{"compound": "diamond cubic Si", "space_group": "Fd-3m", "system": "interstitial Sc, charge 0, spin 3/2, about Td symmetry, nucleus: Si with 4 Si at 2.35 Å, 9.73 Å from the atom with the most spin, mean of 12 alike", "method": "PBEsol on HSE06 geometries", "remark": "the ground state is unsure; sensitive to the k-mesh", "site spin magnetisation (Voronoi-cell integration) [electrons]": 0.004}
{"compound": "beta-Si₃N₄", "system": "O_N–Ge_Si center, charge 0, spin 1/2, on the N site with 3 Si at a mean 1.73 Å, about Cs symmetry, nucleus: Si with 4 N at 1.71 to 1.76 Å, 2.78 Å from the atom with the most spin, mean of 2 alike", "method": "DD-PBE0 on HSE06 geometries", "remark": "this charge is never the stable one", "site spin magnetisation (Voronoi-cell integration) [electrons]": 0.002}